{"formula": "MgCd3S3Te", "sg": "Pmn21", "xc": "DFT-PBEsol", "G_H [GPa]": 15.81, "Young's modulus (Voigt–Reuss–Hill average) [GPa]": 43.20, "isotropic Poisson ratio (VRH)": 0.366, "longitudinal acoustic velocity (polycrystalline average) [km/s]": 4.027, "transverse acoustic velocity v_T in polycrystalline form [km/s]": 1.850}
{"formula": "PdPtGeSi", "sg": "Pmn21, orthorhombic", "xc": "HSEsol+SOC", "near-Fermi-level density of states (DOS, window half-width ≈ 0.2 eV) [states/eV per atom]": 0.228}
{"formula": "Hf2N2Se", "sg": "P-3m1, trigonal", "xc": "QSGW", "computed band-gap energy [eV]": 1.74}
{"formula": "TaMgSb", "sg": "P4/nmm, tetragonal", "xc": "rSCAN", "formation energy per atom [eV/atom]": -0.21}
{"formula": "CuAu-ordered GaAlAs2", "sg": "P-4m2", "case": "at 2 GPa", "xc": "DFT-PBEsol", "remark": "without LO-TO splitting", "maximum zone-center phonon frequency (no LO-TO splitting) [cm-1]": 378}
{"formula": "C15 Co2Ta", "xc": "hybrid DFT (HSE06)", "computed band-gap energy [eV]": 0.00}
{"formula": "Zn4BeS5", "sg": "I-4m2, tetragonal", "case": "at the lattice parameters of BeZn4Se5", "xc": "PBEsol0+SOC", "computed band-gap energy [eV]": 3.52}
{"formula": "Al4NP2As", "sg": "Pmm2", "xc": "B3LYP", "computed band-gap energy [eV]": 2.15}